Computed values

compound, case, method, remark, result
"free-standing Hf0.5Zr0.5O2 slab (parent phase: tetragonal P42/nmc, orientation: (112), cation layers: 8)", "hkl relative to a 3.6 Å × 3.6 Å × 5.2 Å cell, alternating Hf and Zr cation planes, unpassivated", r2SCAN+rVV10, "not checked against measurements; the film left that phase as it relaxed, and what it became depends on the search", "effective coordination number in cation layer 1 (counted from the surface, mean of both faces) 5.3; effective coordination number in cation layer 2 (counted from the surface, mean of both faces) 6.6; effective coordination number in cation layer 3 (counted from the surface, mean of both faces) 6.9; effective coordination number in cation layer 4 (counted from the surface, mean of both faces) 6.8"
a free-standing (010) film of 6 cation layers cut from monoclinic (P21/c) HfO2, "at +1.5% biaxial strain, bare", r2SCAN+rVV10, not checked against measurements, "effective coordination number in cation layer 1 (counted from the surface, mean of both faces) 5.3; effective coordination number in cation layer 2 (counted from the surface, mean of both faces) 6.5; effective coordination number in cation layer 3 (counted from the surface, mean of both faces) 6.5"
a free-standing (010) film of 6 cation layers cut from polar orthorhombic (Pca21) ZrO2, "polar axis c, at -3% biaxial strain, bare", r2SCAN+rVV10, not checked against measurements, effective coordination number in cation layer 1 (counted from the face with the higher vacuum level) 4.8; effective coordination number in cation layer 2 (counted from the face with the higher vacuum level) 5.7; effective coordination number in cation layer 3 (counted from the face with the higher vacuum level) 6.9; effective coordination number in cation layer 4 (counted from the face with the higher vacuum level) 6.9; effective coordination number in cation layer 5 (counted from the face with the higher vacuum level) 6.0; effective coordination number in cation layer 6 (counted from the face with the higher vacuum level) 5.0
freestanding MgO thin film with (110) surfaces and 10 cation layers derived from the Fm-3m rocksalt structure, "(2×2) surface cell of 50 Å², 1 NH3 adsorbed per side", r2SCAN+rVV10, not checked against measurements, "effective coordination number in cation layer 1 (counted from the surface, mean of both faces) 4.2; effective coordination number in cation layer 2 (counted from the surface, mean of both faces) 5.9; effective coordination number in cation layer 3 (counted from the surface, mean of both faces) 6.0; effective coordination number in cation layer 4 (counted from the surface, mean of both faces) 6.0; effective coordination number in cation layer 5 (counted from the surface, mean of both faces) 6.0"
a free-standing (001) film of 12 cation layers cut from rutile (P42/mnm) TiO2, bare, r2SCAN+rVV10, not checked against measurements, "effective coordination number in cation layer 1 (counted from the surface, mean of both faces) 3.9; effective coordination number in cation layer 2 (counted from the surface, mean of both faces) 4.9; effective coordination number in cation layer 3 (counted from the surface, mean of both faces) 5.3; effective coordination number in cation layer 4 (counted from the surface, mean of both faces) 5.5; effective coordination number in cation layer 5 (counted from the surface, mean of both faces) 5.6; effective coordination number in cation layer 6 (counted from the surface, mean of both faces) 5.6"